optB88-vdW run on tetragonal ordered GaAs0.5Sb0.5 (space group No. 115) finished: mean atomic volume = 23.0 Å³ per atom